Computed values

Q: What does rev-vdW-DF2 give for O<sub>3</sub>* → O<sub>2</sub>* + O* on Ir(111) at an hfac precoverage of 1.9 nm⁻² (1.61 nm² cell, hfac: hexafluoroacetylacetonate) (remark: this method missed its lab check on clean surfaces' barriers; no saddle, as the path falls straight to the products; the top lies below the separated reactants or products)?
A: The energy of the highest point on the proposed reaction path with respect to the isolated adsorbed products is 2.01 eV and the E<sub>max</sub>(proposed path) − E(gas-phase reactant) is -2.54 eV.